Computed values

optPBE-vdW gives the point defect Sb_Sn (next to 4 Sn and 2 Te) in tetragonal Sn3Te in P4/mmm (1/24 substitution) (remark: doubtful: it includes the strain energy of another functional's geometry) a substitution energy of 0.1 eV.
PBEsol predicts that the point defect Pb_Fe (site 2 of 2) in monoclinic RbKFe2Se4 in C2 (1/8 substitution) has a substitution energy of 1.5 eV.
PET-OMat-S (machine-learned potential) gives the point defect Y_Ag in L12 Ag3In (1/24 substitution) a substitution energy of -0.7 eV.
HSE06 gives the point defect Ge_Ga (next to 1 Au and 2 Ga) in monoclinic Sc3Au2Ga4 in C2/m (1/16 substitution) a substitution energy of 0.2 eV.
HSE06 predicts that the point defect Sc_Ti in Cu3Au-type TiPt3 (1/8 substitution) (remark: doubtful) has a substitution energy of -1.3 eV.
PET-OMAD-S (machine-learned potential) predicts that the point defect Te_W in α-WO3 in P4/nmm (1/8 substitution) has a substitution energy of 7.1 eV.
r2SCAN predicts that the point defect As_S (next to 2 Mo and 1 W) in a sheet of WMoS2Se2 (1/12 substitution) has a substitution energy of 2.2 eV.
AM05 predicts that the point defect Sn_Sb (site 1 of 2) in triclinic ordered InAs0.5Sb0.5 in P1 (1/8 substitution) (remark: doubtful: it includes the strain energy of another functional's geometry) has a substitution energy of 0.8 eV.
PBEsol predicts that the point defect Zn_Pd in tetragonal SrPdAgGe2 in I-4m2 (1/5 substitution) has a substitution energy of 0.6 eV.
PET-MAD-S 1.6 (machine-learned potential) predicts that the point defect F_N (next to 6 Nb) in hexagonal ZrNb3N4 in P-6m2 (1/16 substitution) has a substitution energy of 0.8 eV.
LDA predicts that the point defect Ni_Ga in monoclinic In3Ga2P2Sb3 in C2 (1/6 substitution) (remark: doubtful: it includes the strain energy of another functional's geometry) has a substitution energy of 1.5 eV.
LDA predicts that Se substituting for Te in Sc2SbTe in P4/mmm (1 in 8) (remark: doubtful: it includes the strain energy of another functional's geometry) has a substitution energy of -0.9 eV.
r2SCAN+SOC predicts that the point defect C_B in monoclinic Ba3Pt7B2 in C2/m (1/6 substitution) (remark: doubtful: it includes the strain energy of another functional's geometry) has a substitution energy of 1.8 eV.
SOGGA11 gives the point defect Pb_Bi in trigonal Y3Sc3RuBi2 in P31m (1/6 substitution) (remark: doubtful: it includes the strain energy of another functional's geometry) a substitution energy of 0.6 eV.
r2SCAN predicts that the point defect Bi_Sn in monoclinic Cu2CdSnS3Se in Cm (1/4 substitution) has a substitution energy of 1.2 eV.
r2SCAN+D3(BJ) predicts that the point defect Sb_S (site 2 of 4) in triclinic In3Ga5Se4S4 in P1 (1/8 substitution) has a substitution energy of 2.4 eV.
PBEsol predicts that the point defect Hf_Nb in η-Nb3Cr3C (1/12 substitution) has a substitution energy of 0.0 eV.
r2SCAN-L predicts that the point defect Pb_Nb in trigonal NbMoN in P3m1 (1/9 substitution) (remark: doubtful: it includes the strain energy of another functional's geometry) has a substitution energy of 3.5 eV.
LDA gives the point defect Sn_P in orthorhombic IrPTe in Pbca (1/8 substitution) (remark: doubtful: it includes the strain energy of another functional's geometry) a substitution energy of 1.6 eV.
PBEsol predicts that the point defect Co_Fe in monoclinic LiSr2Fe2N3 in C2/c (1/8 substitution) has a substitution energy of 0.3 eV.
HSE06 gives the point defect S_Se in a sheet of Si2Se (1/16 substitution) a substitution energy of -0.2 eV.
HSE06 gives the point defect W_Pb in tetragonal PbSe2 in I4/mcm (1/8 substitution) (remark: doubtful: it includes the strain energy of another functional's geometry) a substitution energy of 3.8 eV.
r2SCAN+rVV10 gives the point defect Ir_Co in cubic TaCoGe in F-43m (1/8 substitution) a substitution energy of -0.2 eV.
r2SCAN+D3(BJ) predicts that the point defect Sr_Mg in wurtzite MgTe (1/24 substitution) has a substitution energy of -1.0 eV.